Calculated properties

At the HISS level, the (F_O–Sn_Si) defect complex in low quartz (SiO2) (N↑ − N↓ equivalent to 1 μB at q = 0 and 0 μB at q = -1, higher-lying local minimum at q = -1) (remark: it has rearranged away from the named sites; such values missed their lab check) shows a Franck–Condon energy E_FC in final charge state 0, from the ground-state geometry of initial charge state -1 of 1.34 eV, a Huang–Rhys factor in charge state 0, starting from the geometry of charge state -1 of 63, an effective harmonic phonon energy of the q = 0 potential energy curve in the 0/-1 configuration coordinate diagram of 17 meV, a Franck–Condon energy E_FC in final charge state -1, from the ground-state geometry of initial charge state 0 of 1.49 eV, a Huang–Rhys factor in charge state -1, starting from the geometry of charge state 0 of 59 and an effective harmonic phonon energy of the q = -1 potential energy curve in the 0/-1 configuration coordinate diagram of 21 meV. According to rev-vdW-DF2//r2SCAN+rVV10, the reaction CoCp(CO)2 → Co(C5H5)(CO)* + CO (neutral ligand's displacement) on hydroxylated monoclinic HfO2(-111), with 2.3 terminal OH and 2.3 bridging OH per nm² (1.31 nm² cell) (remark: not checked against measurements) has a ΔE_ads before reaction (negative if bound) of -0.77 eV, a reaction energy from separated reactants to separated products of 0.93 eV, a reaction energy at the most stable site found, from separated reactants to separated products of 0.75 eV, a pre-desorption reaction energy, from separated reactants to adsorbed products of 0.36 eV and an E_des (product) of 0.57 eV.